DFT results

| Crystal | Space group | Case | Theory | Remark | Result |
|---|---|---|---|---|---|
| orthorhombic Au₄In₅Sn₃ | Fmm2 | V_In× (site 1 of 3), 24-atom cell, from the pure elements | GGA-PBEsol | - | formation energy 0.85 eV |
| monoclinic Zr₂RhAu₆ | C2/m | (010) surface plane, 5.8 Å film | r²SCAN | - | E_vac − EF 4.58 eV |
| orthorhombic Mo₂AsP | Pmc2₁ | - | HSEsol | - | density of states within about 0.4 eV of the Fermi energy 0.383 states/eV per atom; mixing enthalpy with respect to Pnma MoAs and Pnma MoP 23.46 meV atom⁻¹ |
| orthorhombic Mg₄STe₃ | Pmn2₁ | Sb_S, 1 in 4 | r²SCAN | - | substitution energy 3.75 eV |
| orthorhombic Cd₂HgS₃ | Imm2 | - | r²SCAN | - | median of the energy distribution of optical transitions 5.405 eV |
| BaZn2AlSn | I4mm | - | GGA-PBEsol | without LO-TO splitting | highest optical phonon frequency at Γ 256 cm⁻¹ |
| orthorhombic CaAg₂ | Imma | - | HSE12 | - | density of states within about 0.4 eV of the Fermi energy 0.333 states/eV per atom |
| LaAuZn2Ge | I4mm | (100) surface, 6.3 Å film | HSE | doubtful: the cell's symmetry or starting geometry may have kept it from a lower structure | E_vac − EF 3.83 eV |